- KLaSiSe4 (P2_1, #4): r²SCAN+rVV10 and r²SCAN effective e_33 along the optimum direction 0.75 C/m², largest longitudinal piezoelectric modulus d 16.2 pC/N, largest shear piezoelectric strain coefficient 17.8 pC/N, abs(d_h) 10.1 pC/N, maximum longitudinal g coefficient 123 mV m/N, largest squared electromechanical coupling coefficient for thickness vibration 8.6 %
- lithium scandium tetrafluoride (I4_1/a, #88): r2SCAN (remark: without LO-TO splitting) highest-frequency Γ mode without LO–TO splitting 528 1/cm
- AgCd2AlTe4 (I-42m, #121), for T = 300 K: r²SCAN+rVV10 lattice thermal conductivity along the a axis within a single 100 nm grain 1.1 W/m·K, lattice thermal conductivity along the b axis within a single 100 nm grain 1.1 W/m·K, lattice thermal conductivity along the c axis within a single 100 nm grain 1.1 W/m·K
- AgIn3Sb2Te2 (P-4m2, #115): HSE06+SOC undoped electrical conductivity over relaxation time along the a axis at 300 K 0.0047 ×10¹⁸ per Ω m s, undoped electrical conductivity over relaxation time along the a axis at 600 K 0.16 ×10¹⁸ per Ω m s, undoped electrical conductivity over relaxation time along the a axis at 900 K 0.64 ×10¹⁸ per Ω m s, σ_cc/τ at zero doping and T = 300 K 0.0044 ×10¹⁸ per Ω m s, σ_cc/τ at zero doping and T = 600 K 0.15 ×10¹⁸ per Ω m s, σ_cc/τ at zero doping and T = 900 K 0.59 ×10¹⁸ per Ω m s
- Cu3VSe2S2 (Cmm2): r2SCAN vibrational free energy at 50 K 38 meV per atom, vibrational free energy at 100 K 34 meV per atom, vibrational free energy at 200 K 17 meV per atom, vibrational free energy at 298 K -10 meV per atom, vibrational free energy at 600 K -134 meV per atom, vibrational free energy at 1000 K -358 meV per atom
- AgBi2F12 (P-1): r²SCAN+rVV10 dω_max/dP 3.3 cm-1/GPa, Gruneisen parameter of the highest phonon mode 0.13, γ_min for phonon modes with ω ≥ 50 cm-1 -0.1, B_0 23 GPa
- UTiNb2O10 (Fddd, #70): r2SCAN rms vibrational amplitude of uranium along a single axis at T = 0 K 0.031 angstrom, rms vibrational amplitude of titanium along a single axis at T = 0 K 0.041 angstrom, rms vibrational amplitude of niobium along a single axis at T = 0 K 0.033 angstrom, rms vibrational amplitude of oxygen along a single axis at T = 0 K 0.063 angstrom
- Bi3SeI7 (P3m1, #156): r²SCAN+rVV10 V/N 40.4 Å^3/atom
- Ag2MnP2S6 (C2/c, #15): r²SCAN+rVV10 specific heat capacity at constant volume c_V (T = 298 K) 0.454 J/(g K)
- ZnInGaSe2S2 (P1, #1): r2SCAN effective e_33 along the optimum direction 0.26 C/m², largest longitudinal piezoelectric modulus d 4.0 pC/N, largest shear piezoelectric strain coefficient 7.7 pC/N, abs(d_h) 0.5 pC/N, maximum longitudinal g coefficient 47.4 mV m/N, largest squared electromechanical coupling coefficient for thickness vibration 0.9 %
- calcium selenite (P2_1/c, #14), holes: HSE06+SOC Seebeck coefficient at 900 K and a carrier concentration of 1e+18 cm⁻³ 831 uV/K, Seebeck coefficient at 900 K and a carrier concentration of 1e+19 cm⁻³ 632 uV/K, Seebeck coefficient at 900 K and a carrier concentration of 1e+20 cm⁻³ 434 uV/K, Seebeck coefficient at 900 K and a carrier concentration of 1e+21 cm⁻³ 233 uV/K
- Ag9BS6 (P1, #1), holes: HSE06+SOC Seebeck coefficient at 300 K and a carrier concentration of 1e+18 cm⁻³ 596 uV/K, Seebeck coefficient at 300 K and a carrier concentration of 1e+19 cm⁻³ 400 uV/K, Seebeck coefficient at 300 K and a carrier concentration of 1e+20 cm⁻³ 218 uV/K, Seebeck coefficient at 300 K and a carrier concentration of 1e+21 cm⁻³ 89 uV/K